Crystal, Space group, Functional, Remark, Formation energy from the elements [eV per atom], experimental value
tetragonal BaCuGa, "P4/nmm, no. 129", HSE06, doubtful: it includes the strain energy of another functional's geometry, -0.23, -
tetragonal MgYZn₂Pb, "I-4m2, no. 119", AM05, -, -0.18, -
trigonal RbAgHfF₆, "P312, no. 149", PBEsol, -, -2.94, -
monoclinic TiTaC, "P2₁/m, no. 11", SevenNet-0 (machine-learned potential), -, -0.70, -
monoclinic K₂CaTiS₄, "P2/m, no. 10", PBEsol, -, -1.53, -
cubic MgTe, "Fm-3m, no. 225", WC, doubtful: it includes the strain energy of another functional's geometry, -0.84, "MgTe (wurtzite (B4), P63mc): formation enthalpy -208 kJ/mol (298 K)"
tetragonal KNiF₂Cl₂, "P4/mmm, no. 123", PBEsol, -, -1.48, -
rhombohedral BaIrNiAg, "R3m, no. 160", r2SCAN+rVV10, -, 0.06, -
MoZrTa2Si2, Fmm2, r²SCAN, -, -0.56, -
orthorhombic Mg₃Se₂Te, "Imm2, no. 44", r²SCAN, -, -1.32, -
TaNbPt2Zn8, C2/m, r2SCAN+SOC, -, -0.12, -
rhombohedral CdSc₂O, "R3m, no. 160", HSE06, doubtful: it includes the strain energy of another functional's geometry, -1.56, -
trigonal CsCaSbBr₆, "P312, no. 149", PET-OMAD-S (machine-learned potential), -, -1.50, -
Rb2TeBr4, I4/mmm, PBEsol, -, -1.27, -
IrPtSn4, P4/mmm, r²SCAN, -, -0.39, -
BaPdPbSi2, I4mm, PBEsol, -, -0.46, -
rhombohedral In₃B₄P₄As₃, "R3m, no. 160", PET-OMat-S (machine-learned potential), -, 0.11, -
tetragonal Pd₂HgCu₃, "P4/mmm, no. 123", WC, -, -0.13, -
RuBiSe, P21/c, HSE06, doubtful: it includes the strain energy of another functional's geometry, -0.40, -
Li2ZrF6, P-31m, SevenNet-0+D3(BJ) (machine-learned potential), -, -3.39, -
orthorhombic Ca₃Ag₂Cu, "Cmmm, no. 65", r²SCAN, -, -0.18, -
Ag4Al, Immm, BEEF-vdW, -, 0.00, -
WZ AlAs, -, PBEsol, -, -0.43, AlAs (F-43m): formation enthalpy -27.8 kcal/mol (298 K)
rhombohedral Rb₃LuBr₆, "R-3, no. 148", HSE06, -, -2.04, -